First-principles data

Within transition-state theory on HSE06-D3(BJ)//r2SCAN+rVV10, the reaction [C3H4F3S]* + HfCl4 → Cl* + [C3H4F3S]HfCl3 at a full inhibitor layer of CF3C2H4SH (bound by CF3C2H4SH + OH* → C3H4SF3* + H2O; 3.3 per nm²), less one molecule per cell, on amorphous HfO₂ surface bearing 6.7 OH groups per nm² (1.19 nm² supercell, gas pressure 10 Pa) (remark: not checked against measurements; from a constrained structure, not a true saddle; in the adsorbed product the ligand only bridges to the surface; one patch of a glass that a learned potential made; the constraint may raise the top; the products lie above the transition state; with estimated vibrations) is found to have a log10 of the net rate per site in s⁻¹, ignoring competing reactions (150 °C) of -8.7, a log10 of the net rate per site in s⁻¹, ignoring competing reactions (250 °C) of -4.4 and a log10 of the net rate per site in s⁻¹, ignoring competing reactions (350 °C) of -1.7.